{"compound": "Tm3HfN4", "space_group": "Cmmm", "method": "r2SCAN", "D_calc [g cm⁻³]": 11.85, "ΔE vs. competing phases [meV/atom]": 3, "DOS(E_F) [per eV per atom]": 0.13}
{"compound": "MgPdZn", "space_group": "Cmcm", "method": "r2SCAN", "D_calc [g cm⁻³]": 6.60, "ΔE vs. competing phases [meV/atom]": 39, "cohesive energy per atom [eV atom⁻¹]": 2.94, "DOS(E_F) [per eV per atom]": 0.32}
{"compound": "cubic BaSnO3", "space_group": "Pm-3m", "method": "PBE0", "magnetization M [μB/atom]": 0.00}
{"compound": "ordered RhIn0.5Ga0.5", "space_group": "P4/mmm", "method": "PBEsol", "K_0 [GPa]": 192}
{"compound": "ordered CdTe0.25S0.75", "space_group": "R3m", "method": "r2SCAN", "optical dielectric constant calculated with r2SCAN": 6.50}
{"compound": "BaNpO4(OH)·H2O", "space_group": "P-1", "method": "r2SCAN+rVV10", "separation between the STH level and the top of the valence band [eV]": 1.27, "self-trapping energy of the hole polaron [eV]": 0.539}
{"compound": "NaY(PO4)F", "space_group": "C2/m", "method": "an estimate of Ce³⁺'s light (r2SCAN+U ΔSCF and a learned potential's force constants, scaled to measurement)", "estimated Ce³⁺ 5d–4f photoluminescence (PL) energy [eV]": 3.90}
{"compound": "Hg3CdTe4", "space_group": "I-42m", "method": "HSE06", "computed minimum direct band gap [eV]": 0.33, "computed E_g (with SOC) [eV]": 0.00}
{"compound": "Ni25Si9(01-12) slab", "space_group": "P-3", "system": "without spin polarization", "method": "r2SCAN", "surface formation energy [J/m2]": 2.30}
{"compound": "ZnGeTeO6", "space_group": "P312", "method": "r2SCAN+rVV10", "enthalpy of formation [eV atom⁻¹]": -1.50}
{"compound": "Be8Sn8BiAs12P3", "space_group": "C2", "method": "r2SCANh", "computed band gap [eV]": 1.17}
{"compound": "InAsS", "space_group": "P21/m", "method": "r2SCAN+rVV10", "elongation of the Wulff shape": 1.59, "equilibrium crystal shape (ECS) flatness": 1.16, "Wulff-averaged surface energy [J/m2]": 0.549, "formation energy at a particle size of 5 nm [eV atom⁻¹]": -0.362, "equilibrium crystal shape (ECS) sphericity Ψ": 0.90}
{"compound": "Ag7Cu(P2O7)4", "space_group": "C2", "method": "HSE06, on the structure from r2SCAN, of the electrons alone, at long wavelengths", "refractive index": 2.080, "refractive index anisotropy (Δn)": 0.694}
{"compound": "AgIn12V3O28", "space_group": "P1", "method": "r2SCAN", "K_0 [GPa]": 156}
{"compound": "Rb2NaAu2", "space_group": "C2/c", "method": "r2SCAN", "magnetization M [μB/atom]": 0.00}
{"compound": "KNa3Li12Si4O16", "space_group": "I4/m", "system": "(101) surface", "method": "r2SCAN", "remark": "may be polar", "surface formation energy [J/m2]": 0.91}
{"compound": "Zn2VO4(103) slab", "space_group": "P4_122", "method": "r2SCAN", "remark": "may be polar", "surface formation energy [J/m2]": 1.06}
{"compound": "Pt3CuZn4", "space_group": "I4/mmm", "system": "(112) surface", "method": "r2SCAN", "work function φ [eV]": 4.60}
{"compound": "CeHf2N4", "space_group": "Pnma", "method": "r2SCAN", "D_calc [g cm⁻³]": 10.27, "ΔE vs. competing phases [meV/atom]": 44, "cohesive energy per atom [eV atom⁻¹]": 6.91}
{"compound": "ZrS3", "space_group": "P2_1/m", "method": "vdW-DF3-opt2", "magnetization M [μB/atom]": 0.00}
{"compound": "Dy3TaO7", "space_group": "C222_1", "method": "r2SCAN", "elastic shear modulus [GPa]": 90, "Young's modulus [GPa]": 225}
{"compound": "AgCd2AlTe4", "space_group": "I-42m", "method": "the study of doping limits (r2SCAN+rVV10, against HSE06's band edges)", "p-type doping limit above the VBM [eV]": 0.37, "n-type dopability limit below the conduction-band minimum (CBM) [eV]": 0.66, "doping limit (lesser of n-type and p-type) [eV]": 0.37}
{"compound": "rhombohedral Bi2Se3", "space_group": "R-3m", "method": "HSE06", "computed minimum direct band gap [eV]": 0.82, "experiment": "band gap 0.28 eV (tetradymite type)"}
{"compound": "Re4As5S4(100) slab", "space_group": "F-43m", "method": "r2SCAN", "NH3 adsorption energy ΔE_ads in the molecular state from r2SCAN [eV]": -1.20}